Simulation summary

gaseous AlH2(tBu), name: (tert-butyl)dihydridoaluminium
functional: B2GP-PLYP-D3(BJ)//ωB97X-D3(BJ)
remark: not checked against measurements
adiabatic electron affinity: 0.30 eV
anion vertical detachment energy: 0.97 eV

gaseous SbMe(SMe), name: (methanethiolato)(methyl)antimony
functional: ωB97M-V//ωB97X-D3(BJ)
remark: not checked against measurements
adiabatic electron affinity: 1.30 eV

gaseous SnCl(NCMe), name: (acetonitrile)chlorotin
functional: ωB97M-V//ωB97X-D3(BJ)
remark: not checked against measurements
adiabatic electron affinity (the anion is in loosely held pieces): 1.33 eV

gaseous Se(SiMe3)2, name: bis(trimethylsilyl)selenium
functional: PBE0-D3(BJ)//ωB97X-D3(BJ)
remark: not checked against measurements; the ion is at best metastable
adiabatic electron affinity: -0.62 eV
anion vertical detachment energy: 1.57 eV

gaseous TaH2Cl, name: chlorodihydridotantalum
functional: r²SCAN-D4//ωB97X-D3(BJ)
remark: not checked against measurements; a ground state's spin is unsure
adiabatic electron affinity: 1.09 eV
anion vertical detachment energy: 1.38 eV

gaseous FeS2, name: iron disulfide
functional: ωB97M-V//ωB97X-D3(BJ)
remark: not checked against measurements; unsure, as CCSD(T) disagrees; a ground state's spin is unsure; spin-contaminated
adiabatic electron affinity: 3.35 eV

gaseous GaS, name: gallium monosulfide
functional: ωB97M-V//ωB97X-D3(BJ)
adiabatic electron affinity: 2.73 eV

gaseous CH2=C=O, name: ketene
functional: ωB97M-V//ωB97X-D3(BJ)
remark: the ion is at best metastable
adiabatic electron affinity: -0.34 eV

gaseous FeBr(CO)3, name: bromotricarbonyliron
functional: B2GP-PLYP-D3(BJ)//ωB97X-D3(BJ)
remark: not checked against measurements; a ground state's spin is unsure; spin-contaminated
adiabatic electron affinity: 2.04 eV

gaseous CHCCC
functional: ωB97M-V//ωB97X-D3(BJ)
remark: not checked against measurements
adiabatic electron affinity: 3.45 eV

gaseous IrMe(CO), name: carbonyl(methyl)iridium
functional: ωB97M-V//ωB97X-D3(BJ)
remark: not checked against measurements; includes a large, rough spin-orbit shift
adiabatic electron affinity: 2.24 eV

gaseous MoF2(OH), name: difluoro(hydroxo)molybdenum
functional: CCSD(T)//ωB97X-D3(BJ)
remark: not checked against measurements; a ground state's spin is unsure
adiabatic electron affinity: 1.04 eV
anion vertical detachment energy: 1.13 eV

gaseous MoCl4(NHtBu), name: (tert-butylamido)tetrachloromolybdenum
functional: ωB97M-V//ωB97X-D3(BJ)
remark: not checked against measurements
adiabatic electron affinity: 3.87 eV

gaseous TaMeCl3, name: trichloro(methyl)tantalum
functional: ωB97M-V//ωB97X-D3(BJ)
remark: not checked against measurements; a ground state's spin is unsure
adiabatic electron affinity: 1.47 eV
anion vertical detachment energy: 1.88 eV

gaseous PH2(SiH3), name: (silyl)phosphine
functional: PBE0-D3(BJ)//ωB97X-D3(BJ)
remark: not checked against measurements; the ion is at best metastable
adiabatic electron affinity: -0.48 eV
anion vertical detachment energy: 0.71 eV

gaseous Nb(NtBu)F, name: (tert-butylimido)fluoroniobium
functional: PBE0-D3(BJ)//ωB97X-D3(BJ)
remark: not checked against measurements; a ground state's spin is unsure
adiabatic electron affinity: 1.22 eV
anion vertical detachment energy: 1.56 eV

gaseous H2CN, name: methaniminyl radical
functional: ωB97M-V//ωB97X-D3(BJ)
adiabatic electron affinity: 0.49 eV

gaseous Si(NHMe), name: (methylamido)silicon
functional: PBE0-D3(BJ)//ωB97X-D3(BJ)
remark: not checked against measurements; a ground state's spin is unsure; the ion is at best metastable
adiabatic electron affinity: 0.14 eV
anion vertical detachment energy: 0.38 eV

gaseous SiCl(NH2)3, name: triaminochlorosilane
functional: r²SCAN-D4//ωB97X-D3(BJ)
remark: not checked against measurements; the ion is at best metastable
adiabatic electron affinity (the anion is in loosely held pieces): -0.68 eV
anion vertical detachment energy (the anion is in loosely held pieces): 2.99 eV

gaseous Ru(MeCp)(dmpd), name: (2,4-dimethylpentadienyl)(methylcyclopentadienyl)ruthenium
functional: B2GP-PLYP-D3(BJ)//ωB97X-D3(BJ)
remark: not checked against measurements; the ion is at best metastable
adiabatic electron affinity (the anion is rearranged): -0.69 eV
anion vertical detachment energy (the anion is rearranged): 1.14 eV

gaseous TeHCl, name: chlorohydridotellurium
functional: CCSD(T)//ωB97X-D3(BJ)
adiabatic electron affinity: 1.64 eV

gaseous C3F5 (SMILES F[C]1C(F)(F)C1(F)F)
functional: ωB97M-V//ωB97X-D3(BJ)
remark: not checked against measurements
adiabatic electron affinity: 2.75 eV

gaseous As(OEt)3, name: triethoxyarsine
functional: r²SCAN-D4//ωB97X-D3(BJ)
remark: not checked against measurements; the ion is at best metastable
adiabatic electron affinity: -0.08 eV
anion vertical detachment energy: 1.76 eV

gaseous TaF3(NHtBu), name: (tert-butylamido)trifluorotantalum
functional: ωB97M-V//ωB97X-D3(BJ)
remark: not checked against measurements
adiabatic electron affinity: 1.40 eV

gaseous As2H4, name: diarsane
functional: r²SCAN-D4//ωB97X-D3(BJ)
remark: not checked against measurements
adiabatic electron affinity: 0.21 eV
anion vertical detachment energy: 0.86 eV

gaseous TiMe3, name: trimethyltitanium
functional: B2GP-PLYP-D3(BJ)//ωB97X-D3(BJ)
remark: not checked against measurements; a ground state's spin is unsure
adiabatic electron affinity: 0.45 eV
anion vertical detachment energy: 0.74 eV

gaseous V(OH)2, name: dihydroxovanadium
functional: ωB97M-V//ωB97X-D3(BJ)
remark: not checked against measurements; a ground state's spin is unsure; spin-contaminated
adiabatic electron affinity: 0.29 eV
anion vertical detachment energy: 0.26 eV

gaseous Ta(NtBu)(NEt2)3, name: (tert-butylimido)tris(diethylamido)tantalum (TBTDET)
functional: PBE0-D3(BJ)//ωB97X-D3(BJ)
remark: not checked against measurements; the ion is at best metastable
adiabatic electron affinity: -0.39 eV
anion vertical detachment energy: 0.64 eV

gaseous GaF2(C2H4), name: (ethylene)difluorogallium
functional: ωB97M-V//ωB97X-D3(BJ)
remark: not checked against measurements
adiabatic electron affinity (the anion is in loosely held pieces): 2.67 eV

gaseous CHF=CF, name: 1,2-difluorovinyl radical
functional: B2GP-PLYP-D3(BJ)//ωB97X-D3(BJ)
adiabatic electron affinity: 1.98 eV

gaseous SiMe2F, name: fluorodimethylsilicon
functional: B2GP-PLYP-D3(BJ)//ωB97X-D3(BJ)
adiabatic electron affinity: 1.05 eV

gaseous RhCp(NH3), name: ammine(cyclopentadienyl)rhodium
functional: B2GP-PLYP-D3(BJ)//ωB97X-D3(BJ)
remark: not checked against measurements; the ion is at best metastable; a dipole-bound anion wouldn't show in this basis
adiabatic electron affinity (the anion is rearranged): 0.15 eV